{"compound": "amorphous In-Zn oxide (In:Zn = 2:1)", "system": "O atom (bonded to 3 In and 1 Zn; 1.97 Å from the defect) at an O vacancy (charge +2; the missing O was bonded to 3 In and 1 Zn; nearest metals Zn at 1.9 Å, In at 2.1 Å, In at 2.4 Å, In at 2.9 Å and In at 3.3 Å)", "method": "DFT-r2SCAN", "remark": "not checked against measurements; a learned potential made the glass; includes a lasting rearrangement of the glass; without the cell's charged background, about 0.2 eV higher per unit of positive charge; with the core hole its sign may differ", "O 1s XPS binding energy shift (initial-state approximation) referenced to the mean of all O sites in the defect-free film [eV]": 0.24, "O 1s binding energy shift without final-state effects, relative to the same atom in the absence of the defect [eV]": 0.33}
{"compound": "adsorbed RuH(PF3) on the Ru/Si-terminated (110) surface of CsCl-type RuSi", "method": "RPBE//rev-vdW-DF2", "remark": "the same calculation in rev-vdW-DF2 missed its lab check", "E_f (vs. Ru(s), HF(g), PH3(g), H2(g)) [eV]": -1.10}
{"compound": "the reactant complex of the gas-phase oxidative addition Rh(EtCp) + SiH2Cl2 → Rh(SiH2Cl)(EtCp)Cl", "system": "triplet", "method": "ωB97M-V//ωB97X-D3(BJ)", "remark": "not checked against measurements", "ΔH_298 with respect to the isolated reactants [kJ/mol]": -127.7}
{"compound": "4-atom Ir cluster on β-Si3N4(10-10) with 4.5 NH2 and 4.5 NH per nm²", "system": "unreacted with the surface", "method": "rev-vdW-DF2", "remark": "the same calculation in r2SCAN+rVV10 missed its lab check; may include a change of the surface itself; an atom lies within the surface; a lower flat form between the capping groups may have been missed; rests on an intact structure that is metastable against reacting with the surface", "energy of the heaped or upright form less the flat-lying form [eV]": -0.39}
{"compound": "reduced-density amorphous InGaZnO4 (ρ = 5.24 g cm⁻³)", "system": "In atom (neighbours O at 2.10, 2.14, 2.16, 2.21, 2.32 and 2.33 Å; nearest metal In at 3.09 Å; 4.49 Å from the defect) at an O vacancy holding two H (charge +1; as two H on metals; the missing O was bonded to 2 In and 2 Zn; nearest metals In at 2.0 Å, In at 2.2 Å, Zn at 2.2 Å, Zn at 2.3 Å and Ga at 3.4 Å)", "method": "DFT-r2SCAN", "remark": "a learned potential made the glass; this form is never the stable one in HSE06", "spin-up minus spin-down s-electron count in the atomic PAW sphere [electrons]": -0.002, "atomic p spin population (PAW sphere) [electrons]": 0.001, "d spin density integrated over the atom's PAW sphere [electrons]": 0.004}
{"compound": "gaseous SnH2(iPr)⁺", "system": "cation of: dihydrido(isopropyl)tin", "method": "ωB97M-V//ωB97X-D3(BJ)", "multiplicity of the electronic ground state": 1}
{"compound": "amorphous In-Ga-Zn oxide (In:Ga:Zn = 5:1:6)", "system": "O atom (bonded to 2 In and 1 Ga; 3.89 Å from the defect) at an O vacancy holding two H (charge +2; as one H on metal and a hydroxyl; the missing O was bonded to 1 In and 3 Zn; nearest metals Zn at 1.8 Å, In at 2.0 Å, Zn at 2.4 Å, Zn at 2.4 Å and In at 3.6 Å)", "method": "DFT-r2SCAN", "remark": "not checked against measurements; a learned potential made the glass; includes a lasting rearrangement of the glass; without the cell's charged background, about 0.2 eV higher per unit of positive charge; with the core hole its sign may differ", "O 1s XPS binding energy shift (initial-state approximation) referenced to the mean of all O sites in the defect-free film [eV]": 0.11, "O 1s binding energy shift without final-state effects, relative to the same atom in the absence of the defect [eV]": 0.16}
{"compound": "4H-SiC", "system": "oxygen-vacancy pair (O(C)–V(Si)), 4H polytype, charge +1, spin 3/2, on the hexagonal site of C and the quasi-cubic site of Si, about Cs symmetry, nucleus: C with 4 Si at 1.88 to 1.90 Å, 2.9 Å from the atom with the most spin, mean of 4 alike", "method": "r²SCAN on HSE06 geometries", "remark": "a state with opposed spins is lower; not HSE06's ground state; in a test radical the isotropic part was over 25% off the all-electron value", "isotropic HFCC for ¹³C [MHz]": 7.84, "¹³C anisotropic hyperfine parameter b (A∥ = a + 2b) [MHz]": 1.72}
{"compound": "F–Si bond scission of SiF* to F* + Si* over Mo(110)", "method": "r²SCAN+rVV10//rev-vdW-DF2", "remark": "not checked against measurements", "reaction energy with each species adsorbed separately [eV]": 0.17}
{"compound": "an O vacancy near the interface of amorphous Al2O3 on amorphous InGaZnO4", "system": "2.0 Å into the amorphous Al2O3 from interface 1, at a site bonded to 2 Al + 1 In", "method": "DFT-HSE06", "remark": "one site in one model", "net spin magnetic moment in charge state +2 [μB]": 0.00, "shortest distance between neighbouring atoms across the vacancy, Al-In, charge state +2 [angstrom]": 3.66}
{"compound": "α-cristobalite SiO2(101) with 4.9 single Si-OH groups per nm²", "system": "reaction O-SiH2(NEt2)* + N2O → O-SiH(NEt2)(OH)* + N2 (oxidant's insertion; following O-H* + SiH2(NEt2)2 → O-SiH2(NEt2)* + HNEt2; the grafted Si is bonded to one O of the surface), 1.63 nm² cell", "method": "transition-state theory on HSE06-D3(BJ)//r²SCAN+rVV10", "remark": "not checked against measurements", "log10 of the surface reaction rate constant in s⁻¹, starting from the adsorbed state, at 300 °C": -7.0, "log10 of the surface reaction rate constant in s⁻¹, starting from the adsorbed state, at 400 °C": -4.1}
{"compound": "bare Ru(0001) slab", "system": "RuO4 adsorbed on a full inhibitor layer of hexafluoroacetylacetone (enol) (bound by Hhfac → C5HO2F6* + ½ H2; 2.5 per nm²), 1.57 nm² cell", "method": "optB88-vdW//r²SCAN+rVV10", "remark": "not checked against measurements; it binds more strongly between the inhibitors", "adsorption energy for molecular (undissociated) adsorption, negative if favourable [eV]": -0.38}
{"compound": "Sr–Zr pair (neutral atoms, isolated)", "system": "lowest electronic state found, head-on collision, by centre-of-mass energy", "method": "scalar-relativistic MP2", "remark": "not checked against measurements; less sure, as one determinant describes the pair poorly", "r_min(E = 1 eV) [angstrom]": 2.493}
{"compound": "loss of one H atom from adsorbed C2H4 to the Rh(211) surface, leaving CH2CH* and H*", "method": "rev-vdW-DF2", "remark": "not checked against measurements", "reaction energy with each species adsorbed separately [eV]": 0.00}
{"compound": "Si", "system": "nitrogen-selenium pair (N(Si)–Se(Si)), charge 0, C3v symmetry", "method": "DFT-r2SCAN", "average N–Si bond length (3 bonds of the defect N, 64-site supercell, single k-point) [angstrom]": 1.839, "net μ_spin [μB]": 1}
{"compound": "reaction H2O* + Cl* → HCl* + OH* on the Al/Rh-terminated RhAl(110) surface", "method": "harmonic transition-state theory on RPBE//rev-vdW-DF2", "log10 of the forward rate coefficient in s⁻¹ per surface site at 200 °C, for unit coverages of the reactants": 5.0, "log10 of the forward rate coefficient in s⁻¹ per surface site at 300 °C, for unit coverages of the reactants": 6.5, "log10 of the forward rate coefficient in s⁻¹ per surface site at 400 °C, for unit coverages of the reactants": 7.6, "log10 of the reverse rate constant in s⁻¹ at 300 °C, per site at unit coverages": 11.7}
{"compound": "amorphous phase of GeS2", "system": "reaction S-S + HF → S-F + H-S of one molecule with one S-S bond, at one 2.02 Å bond picked for a low product and as typical, with the attacked S bonded to 1 S and 1 Ge, and the leaving S to 1 S and 1 Ge at an angle of 105° to the bond, in the product", "method": "r²SCAN+rVV10", "remark": "a learned potential made the glass", "S–S distance between the attacked center and the leaving atom [angstrom]": 2.62, "S–F distance (attacked atom to the molecule's F) [angstrom]": 1.70, "distance between the attacking molecule's fluorine and the transferring hydrogen [angstrom]": 4.52, "internuclear distance r from the migrating H to the leaving-group S [angstrom]": 1.36}
{"compound": "Mg adatom (single atom) on defect-free freestanding graphene", "method": "HSE06+rVV10 on r²SCAN+rVV10 geometries", "remark": "not checked against measurements", "trans-sheet penetration energy barrier measured from the as-landed position [eV]": 10.87}
{"compound": "cubic Sc2O3", "space_group": "Ia-3", "system": "chlorine incorporated on the oxygen sublattice (Cl(O))", "method": "r²SCAN with HSE06 band edges", "remark": "this method missed its lab check", "highest stable defect charge state [e]": 1, "lower limit of the stable charge states [e]": -1}
{"compound": "amorphous In-Ga oxide (In:Ga = 3:1)", "system": "O atom (bonded to 2 In and 1 Ga; 3.85 Å from the defect) at an O vacancy (charge +2; the missing O was bonded to 1 In and 2 Ga; nearest metals Ga at 2.1 Å, In at 2.3 Å, Ga at 2.8 Å, In at 3.4 Å and Ga at 3.4 Å)", "method": "HSE06 on r²SCAN geometries", "remark": "such values missed their lab check; a learned potential made the glass; includes a lasting rearrangement of the glass", "¹⁷O quadrupole coupling constant (C_Q) [MHz]": 5.38}
{"compound": "zinc-blende ZnS(110), with one H2S for each top Zn, a third of them split into SH and H", "method": "HSE06 ΔSCF on r²SCAN+rVV10 geometries", "remark": "its lab check passed, but had no case like this; the surface is metastable, as it has a lower form", "S 2p3/2 core-electron binding energy (CEBE) in the slab interior at ~6 Å depth, referred to vacuum and anchored to one measured line [eV]": 166.36}
{"compound": "the gas-phase reaction Ru(C2H5)Cp(CO) + B(OH)(OSiH3)2 → RuH(OB(OSiH3)2)(C2H5)Cp(CO)", "system": "second reactant: a molecular model of boron's hydroxyl; surface modeled: silica", "method": "transition-state theory with Eckart tunneling on ωB97M-V//ωB97X-D3(BJ)", "remark": "not checked against measurements", "log10 of the per-collision reaction probability at 100 °C in the high-pressure limit": -18.1, "log10 of the per-collision reaction probability at 200 °C in the high-pressure limit": -15.7, "log10 of the per-collision reaction probability at 300 °C in the high-pressure limit": -14.2, "log10 of the per-collision reaction probability at 400 °C in the high-pressure limit": -13.1}
{"compound": "the gas-phase reaction As(SiMe3)Cl2 → AsCl2 + SiMe3", "method": "a collision-limit estimate on CCSD(T)//PBE0-D3(BJ)", "remark": "not checked against measurements", "upper limit of log10 k∞ (k∞ in s⁻¹) at 200 °C": -10.5, "upper limit of log10 k∞ (k∞ in s⁻¹) at 300 °C": -5.3, "upper limit of log10 k∞ (k∞ in s⁻¹) at 400 °C": -1.7}
{"compound": "wurtzite GaN with In on 41.7% of the cation sites", "system": "stress-free, one quasi-random Ga28In20N48 cell, single domain", "method": "r²SCAN+rVV10", "remark": "not checked against measurements", "piezoelectric coefficient e33 [C/m²]": 1.02, "piezoelectric coefficient e31 [C/m²]": -0.52, "piezoelectric coefficient e15 [C/m²]": -0.38, "effective piezoelectric stress coefficient e31,f of a clamped film [C/m²]": -0.85}